DFT (PBE) gives a Co_{Ru} center in Al2Ru2LaB (P4/mmm, #123) (1-in-8 replacement) (remark: doubtful: it includes the strain energy of another functional's geometry) a substitutional energy of 0.63 eV. DFT (PBE) gives a C_{N} center in NbTa2N3 (P-6, #174) (1-in-18 replacement) a substitutional energy of 1.28 eV. DFT (PBE) predicts that a Bi_{Se} center (site 4 of 10) in HgZn3Cd8S2Se10 (P1, #1) (1-in-10 replacement) has a substitutional energy of 2.21 eV. DFT (PBE) predicts that a B_{Si} center in Zn2SiO4 phase II (1-in-4 replacement) has a substitutional energy of 3.64 eV. r2SCAN+SOC gives Cl substituting for C (next to 6 Ti) in TiVRuC (P-3m1) (1 in 8) (remark: doubtful: it includes the strain energy of another functional's geometry) a substitutional energy of 2.01 eV. DFT (r2SCAN) predicts that a Pb_{Al} center in AlTi (P-6m2, #187) (1-in-18 replacement) has a substitutional energy of 0.81 eV. DFT (r2SCAN) gives Pb substituting for Li in NaLiTaNbO6 (R3) (1 in 4) (remark: doubtful) a substitutional energy of 3.56 eV. PBEsol+D3(BJ) predicts that a Pb_{In} center in GaInSSe (R3m, #160) (1-in-7 replacement) (remark: doubtful: it includes the strain energy of another functional's geometry) has a substitutional energy of 1.60 eV. DFT (PBEsol) gives a Pd_{Pt} center in Hg4Pt (Im-3m, #229) (1-in-5 replacement) a substitutional energy of 0.06 eV. DFT (PBE) predicts that a Cu_{Pb} center (site 2 of 2) in SnPb2S3 (P2_1/m, #11) (1-in-8 replacement) has a substitutional energy of 1.25 eV. r2SCAN+D3(BJ)-ATM predicts that an Er_{Ti} center in TiSi2O6 (C2, #5) (1-in-4 replacement) (remark: doubtful: it includes the strain energy of another functional's geometry) has a substitutional energy of 1.86 eV. PW91 predicts that an Ag_{Au} center in AuPd (R-3m, #166) (-0.5% biaxial strain in the (0001) plane (cubic {111}), 1 in 16 substituted) (remark: doubtful: it includes the strain energy of another functional's geometry) has a substitutional energy of -0.13 eV. DFT (PBEsol) gives a Sn_{In} center in ZnScInO4 (R3m, #160) (1-in-4 replacement) (remark: doubtful) a substitutional energy of 0.80 eV. PET-MAD-S 1.6 (machine-learned potential) predicts that a Bi_{Te} center in HfWSe2Te2 (P-6m2, #187) (1-in-8 replacement) (remark: doubtful: it includes the strain energy of another functional's geometry) has a substitutional energy of 1.46 eV. PET-MAD-S 1.6 (machine-learned potential) gives an As_{Se} center in B1 PbSe (1-in-16 replacement) a substitutional energy of 1.30 eV. DFT (PBEsol) predicts that niobium-site vanadium in NbSi3C4 (P3m1, #156) (1-in-4 replacement) has a substitutional energy of -0.39 eV.